First-principles data

At the r²SCAN level, neutral V_Ga (site 5 of 5) in InGa5Sb6 [P3m1] (36 atoms per supercell, pure elements as reference) (remark: doubtful) shows a formation energy of 2.3 eV.